Computed values

ωB97X-D3(BJ) run on gas-phase protonolysis Rh(hfac)(CO)2 + HI → RhI(CO)2 + Hhfac, Hhfac: hexafluoroacetylacetone (enol), hfac: hexafluoroacetylacetonate finished: Rh-I distance (new bond in the first product) = 2.53 Å, Rh-I Mayer bond order (new bond in the first product) = 0.92, Hirshfeld charge on the Rh in the first product = 0.21 e, H-O distance (new bond in the second product) = 0.99 Å, H-O Mayer bond order (new bond in the second product) = 0.88